{"formula": "LiTl2TiCl6", "sg": "R-3", "case": "neutral vacant Tl site (Va_Tl), calculated in a cell of 40 atoms", "xc": "r²SCAN", "mean outward shift of the defect site's first shell of neighbours [Å]": 0.052, "largest shift of a host atom [Å]": 0.090}
{"formula": "α-MgCl2", "sg": "R-3m", "case": "two-dimensional (2D) nanosheet, layer number N = 1", "observed": "bulk MgCl2 (R-3m): band gap = 9.2 eV", "xc": "GW (G0W0@r2SCAN)", "remark": "doubtful", "computed smallest direct gap [eV]": 9.930}
{"formula": "LaNi2Al3", "sg": "P6/mmm", "xc": "r²SCAN", "density of states within about 0.4 eV of the Fermi level [states/eV per atom]": 0.625}
{"formula": "CsRh2As2", "sg": "I4/mmm", "case": "(101) surface, 3.8 Å film", "xc": "r²SCAN", "computed band gap [eV]": 0.0}
{"formula": "AuAg3", "sg": "I4/mmm", "case": "neutral vacant Ag site (Va_Ag) (site 1 of 2), calculated in a cell of 32 atoms", "xc": "PBEsol", "density of states within about 0.4 eV of the Fermi level [states/eV per atom]": 0.270}
{"formula": "Ti4CrN5", "sg": "I4/mmm", "xc": "PBEsol", "remark": "not the ground state", "density of states within about 0.2 eV of the Fermi level [states/eV per atom]": 0.357, "spin polarisation near the Fermi level [%]": -13.79, "shear modulus (Hill average) [GPa]": 186.9, "Young's modulus (Hill average) [GPa]": 463.1, "elastic constant C11 [GPa]": 545.7, "elastic constant C12 [GPa]": 209.0}
{"formula": "RuMn3S6", "sg": "R-3", "case": "neutral vacant Mn site (Va_Mn) (site 1 of 2), calculated in a cell of 30 atoms", "xc": "PBEsol+DMFT", "remark": "not the ground state", "largest lasting moment of a d shell in the paramagnet [μB]": 2.675, "largest instantaneous moment of a d shell [μB]": 3.022}
{"formula": "MoAl5", "sg": "R-3c", "case": "Pt substituting for Mo, 1 in 8", "xc": "optB88-vdW", "remark": "doubtful: it includes the strain energy of another functional's geometry", "substitution energy [eV]": 0.3}
{"formula": "MoRh2", "sg": "Cmcm", "case": "neutral Mo vacancy, 36-atom cell, Rh-rich", "xc": "SevenNet-0 (machine-learned potential)", "formation energy [eV]": 1.5}
{"formula": "HfZrTi2S8", "sg": "C2/m", "case": "two-dimensional (2D) nanosheet, 2-layer", "xc": "rVV10", "electron affinity [eV]": 5.8}
{"formula": "(11-20) Y2InP surface", "sg": "R-3m", "case": "7.7 Å thin film", "xc": "HSE06", "density of states within about 0.2 eV of the Fermi level [states/eV per atom]": 0.452}
{"formula": "Gd2CCl", "sg": "R-3m", "case": "(11-20) surface, 7.3 Å film", "xc": "HSE06", "remark": "doubtful: it includes the strain energy of another functional's geometry", "surface energy [J/m²]": 1.1}